DFT results

When the Pb_Nb defect in A15 Nb3Au (1 in 24) is calculated with PBEsol+DMFT, the largest lasting moment of a d shell in the paramagnet is 0.208 μB and the largest instantaneous moment of a d shell is 1.761 μB.
When the (11-20) facet of C1 Mo1 V1 (space group P3m1) (7.4 Å film) is calculated with DFT (LDA), the density of states within about 0.2 eV of the Fermi level is 0.942 states/eV per atom.
We ran r²SCAN+rVV10 on the Sn_Mg defect (site 1 of 2) in Mg3 Pt12 W1 (space group P4/mmm) (1 in 6) and found that its density of states within about 0.4 eV of the Fermi level is 0.592 states/eV per atom.
When Bi1 H1 O6 Se2 (space group Cmc21) is calculated with PBEsol+D3(BJ), the calculated smallest direct gap is 3.545 eV.
When the (010) surface of SrAu2SiSe4 (space group I222) (15.4 Å film) is calculated with HISS, the electron affinity is 3.7 eV.
We ran vdW-DF-cx on the (11-20) facet of La2 Sb1 Se1 (space group R-3m) (11.1 Å film) and found that its density of states within about 0.2 eV of the Fermi level is 0.530 states/eV per atom.
We ran r²SCAN+rVV10 on Fe2 Hf1 O6 Pb1 (space group Pmn21) (remark: not the ground state) and found that its energy of formation is -2.1 eV per atom.
When the (010) facet of Bi1 O8 Sb1 Y2 (space group Cmmm) (7.2 Å film) is calculated with DFT-r2SCAN, the surface energy is 0.7 J/m².
When Cu1 Mg3 Y2 (space group P63/mmc) is calculated with SevenNet-0 (machine-learned potential), the volume is 23 Å³ per atom.
When the S_O defect (next to 4 Eu) in pyrochlore Eu2Sn2O7 (1 in 28) is calculated with MS0, the density of states within about 0.4 eV of the Fermi level is 0.300 states/eV per atom, the spin polarisation near the Fermi level is 99.44 %, the net spin moment of the cell is 48 μB and the largest spin moment on one atom is 6.015 μB.
We ran r²SCAN+D3(BJ) on the In_Ga^× defect (site 3 of 3) in Al1 Ga3 In1 N5 (space group R3m) (40-atom cell) and found that its calculated widest gap near the Fermi level is 1.212 eV and its calculated gap between filled and empty levels is 1.212 eV.
We ran DFT-HSE06 on the V_As^× defect (next to 2 Ga and 2 In) in As2 Ga3 In3 P4 (space group Pmm2) (24-atom cell) (remark: doubtful) and found that its net spin moment of the cell is 0.000 μB and its largest spin moment on one atom is 0.000 μB.
When Al2 Ca1 Se2 Te2 (space group Cccm) is calculated with DFT-r2SCAN, the volume is 29 Å³ per atom.
When the (100) facet of Rh2 Sn1 Y1 (space group I4/mmm) (8.9 Å film) is calculated with DFT-HSE06 (remark: doubtful), the work function is 3.6 eV.
We ran DFT-r2SCAN on the (100) facet of Al1 Ga2 Mn3 (space group Cmmm) (3.8 Å film) and found that its net moment is 1.9 μB per atom.
We ran PET-OMat-S (machine-learned potential) on a neutral C-on-N antisite in VTi3C3N (space group R3m) (32-atom cell, from the pure elements) and found that its defect formation energy is 1.8 eV.
We ran DFT-PBEsol on Br6 Cs2 Mo1 (space group Fm-3m) and found that its density of states within about 0.4 eV of the Fermi level is 0.416 states/eV per atom, its spin polarisation near the Fermi level is 99.40 % and its largest spin moment on one atom is 1.525 μB.
We ran MACE-MPA-0 (machine-learned potential) on the Pd_V^× defect in Pd9 Ti2 V1 (space group P4/mmm) (48-atom cell, from the pure elements) and found that its defect formation energy is 0.2 eV.
When the (010) facet of C2 Ni1 Pu1 (space group Amm2) (6.8 Å film) is calculated with DFT-r2SCAN (remark: doubtful: the cell isn't fully relaxed), the surface energy is 1.9 J/m².
We ran DFT-HSE06 on the (110) facet of Pd1 Sc2 Zr1 (space group P4/mmm) (11.6 Å film) and found that its calculated band gap is 0.0 eV.
When the (100) surface of Zr2N2O (space group I4/mmm) (6.0 Å film) is calculated with DFT-r2SCAN, the electron affinity is 2.1 eV.
We ran r²SCAN+D3(BJ)-ATM on the Hf_Y defect in Rh1 Y1 Zn4 (space group F-43m) (1 in 4) and found that its substitution energy is 1.1 eV.
We ran vdW-DF3-opt1 on the (100) surface of VCoNi2Si5 (space group Imm2) (7.6 Å film) and found that its work function is 4.9 eV.
We ran PBEsol+DMFT on the Cu_Pd defect in PdCoO2 delafossite (1 in 7) and found that its largest lasting moment of a d shell in the paramagnet is 0.093 μB and its largest instantaneous moment of a d shell is 1.038 μB.